Q: What does r2SCAN with HSE06 band edges give for interstitial selenium (Se_i) in ZnAl2Se4 in I-4, no. 82?
A: The photoluminescence linewidth at 300 K for recombination of a conduction-band electron with the defect in charge state +1 is 0.48 eV.

Q: What does DFT-HSE06 give for the SmBS3 (010) surface in Pna2_1, no. 33 (S-terminated, with S beneath, from the bulk band edges) (remark: 4f levels left out)?
A: The electron affinity (EA) is 3.54 eV.